When chalcopyrite AgAlTe2(101) on a tetragonal CdSnAs2(101) substrate, fit 2 is calculated with r²SCAN+rVV10 (remark: this method missed its lab check), the band offset VBM(AgAlTe2) − VBM(CdSnAs2) is -0.46 eV and the band offset CBM(AgAlTe2) − CBM(CdSnAs2) is 1.12 eV.
When RhO2 on GaN(000-1) is calculated with r²SCAN with HSE06 band edges (remark: this method failed its lab check), the Φ_Bn is 1.74 eV and the Φ_Bp is 1.42 eV.
We ran r2SCAN on Hf3Si2 on GaP(001) and found that its interfacial energy is 0.41 J/m^2.
We ran r²SCAN+rVV10 on hexagonal Zr5Ge3(10-10)/cubic SiGe(110) (remark: this method failed a lab check: work of separation) and found that its ideal work of separation is 3.22 J/m^2.